As measured, HfN (Fm-3m) has a formation enthalpy of -374 kJ/mol (298 K). At the r2SCAN meta-GGA level, rocksalt HfN [Fm-3m] (no spin) shows a ΔHf of -1.88 eV atom⁻¹.

According to r2SCAN+rVV10, TlHf2Te4 [P-3m1] (no spin) has a ΔHf of -0.83 eV atom⁻¹.